DFT results

hybrid DFT (HSE06) gives Cu2ZnSiS4 in Pmn21 an E$_{f}$ of -0.70 eV atom⁻¹. DFT (r2SCAN) predicts that La3Ir3Si2 in Pnma has a V/N of 21.7 Å^3/atom. Meep, on r2SCAN+U with the gap of HSE06 gives inverse spinel NiFe$_{2}$O$_{4}$ in P4$_{1}$22 a wire-grid PER at 193 nm of 32.4 dB and a WGP transmittance at 193 nm of 28 %. the Bethe-Salpeter equation for an X-ray absorption spectrum (on r2SCAN's bands) predicts that rhombohedral K$_{2}$Sn$_{2}$O$_{3}$ in R$\bar{3}$m has a X-ray absorption cross section at the first maximum of the oxygen K edge from the Bethe–Salpeter equation of 1.70 Mb.